Within r²SCAN, perovskite barium tin oxide is found to have a calculated energy band gap of 1.57 eV. Experimentally, it has a band gap of 3.1 eV (perovskite). Within r²SCAN, Rb$_{2}$Na$_{2}$Bi$_{2}$Ge$_{2}$O$_{7}$(CO$_{3}$)$_{2}$ (space group C2, no. 5) is found to have a calculated energy band gap of 3.40 eV. Pt4Au7Cd (space group P3m1) was studied in r²SCAN, where its calculated energy band gap equals 0.00 eV. TiSi$_{2}$O$_{6}$ (space group C2/m, no. 12) was studied in HSE06, where its calculated energy band gap equals 5.02 eV. Nd$_{6}$Y$_{6}$B$_{5}$I$_{49}$ (space group C2, no. 5) was studied in HSE06 (remark: 4f levels left out), where its calculated energy band gap equals 3.42 eV. K2BaSiTe4 (space group I-42m) was studied in HSE06, where its calculated energy band gap equals 1.81 eV. Within HSE06, CrB$_{6}$O$_{12}$ (space group R$\bar{3}$, no. 148) is found to have a calculated energy band gap of 2.11 eV. Within HSE06+D3, LuGeSe3 (space group P-31c) is found to have a calculated energy band gap of 2.00 eV.